Within WC, a Bi_Te center (site 2 of 3) in Zn3SeTe2 (Pmm2, #25) (1 out of 8) (remark: doubtful) is found to have a net spin moment of the cell of 0.222 μB and a largest spin moment on one atom of 0.035 μB.

Within r2SCAN, an Au_Ni center in Fe-Ni compound Fe3Ni (I4/mmm, #139) (1 out of 9) is found to have a net spin moment of the cell of 82.34 μB and a largest spin moment on one atom of 3.052 μB.

Within PBEsol, a Fe_Cu center in copper aluminum ditelluride (I-42d, #122) (1 out of 8) is found to have a net spin moment of the cell of 3 μB and a largest spin moment on one atom of 2.584 μB.

A V_Te⁰ center (site 5 of 7) in W2Mo2STe7 (P3m1, #156) (36-atom supercell) was studied in SOGGA, where its net spin moment of the cell equals 1.976 μB and its largest spin moment on one atom equals 0.576 μB.

A v_Hf⁰ center (site 2 of 2) in Hf2ZrVSe8 (hafnium zirconium vanadium selenide) (P2/m, #10) (24-atom supercell) was studied in r2SCAN (remark: doubtful: the run may have ended in a false, metastable or unconverged electronic or spin state), where its net spin moment of the cell equals 2.255 μB.

Within PBEsol+SOC, a Gd_Mo center in scheelite-type barium molybdate (I41/a, #88) (1 out of 4) is found to have a net spin moment of the cell of 3.961 μB, a largest spin moment on one atom of 6.479 μB and a largest orbital moment on one atom, in size of 0.099 μB.

Within r2SCAN, Pt substituting for Y (site 2 of 4) in Ba3Y4O9 (R3) (1 in 8) is found to have a net spin moment of the cell of 1 μB and a largest spin moment on one atom of 0.467 μB.

Within mBEEF, P substituting for O (site 5 of 6) in Bi2Ti4O11 (P-1) (1 in 22) is found to have a net spin moment of the cell of 0.999 μB and a largest spin moment on one atom of 0.324 μB.

A Fe_Al center (site 1 of 2) in monocalcium aluminate (P21/m, #11) (1 out of 8) was studied in LDA, where its net spin moment of the cell equals 5 μB and its largest spin moment on one atom equals 3.980 μB.

A Cs_i⁰ center in Cs3GeF7 (P4/mbm, #127) (44-atom supercell) was studied in PBEsol, where its net spin moment of the cell equals 1 μB and its largest spin moment on one atom equals 0.228 μB.

A V_Hg⁰ center in Tl2HgSiTe4 (I-42m, #121) (32-atom supercell) was studied in mBEEF (remark: doubtful: the moment doesn't fit the electron count, so bands are partly filled on this k-mesh), where its net spin moment of the cell equals 1.21 μB and its largest spin moment on one atom equals 0.143 μB.

A Sb_S center (next to 3 Cd and 1 Mg) in MgCdSSe (P3m1, #156) (1 out of 8) was studied in LDA (remark: doubtful: the moment doesn't fit the electron count, so bands are partly filled on this k-mesh), where its net spin moment of the cell equals 0.559 μB and its largest spin moment on one atom equals 0.312 μB.

A Re_Fe center in rhombohedral bismuth ferrite (R3c, #161) (1 out of 8) was studied in PBEsol (remark: doubtful: the moment doesn't fit the electron count, so bands are partly filled on this k-mesh), where its net spin moment of the cell equals 2.275 μB and its largest spin moment on one atom equals 3.484 μB.

A Bi_Se center in SrLaAsSe (R3m, #160) (1 out of 7) was studied in optB88-vdW (remark: doubtful), where its net spin moment of the cell equals 0.300 μB and its largest spin moment on one atom equals 0.059 μB.

Within SCAN, a Lu_Nb center in zeta-niobium pentoxide (1 out of 8) is found to have a net spin moment of the cell of 2 μB and a largest spin moment on one atom of 0.657 μB.

Within PBEsol, a neutral Zn vacancy in BaZnO2 (Cmcm) (32-atom cell) (remark: doubtful: the moment doesn't fit the electron count, so bands are partly filled on this k-mesh) is found to have a net spin moment of the cell of 1.356 μB and a largest spin moment on one atom of 0.183 μB.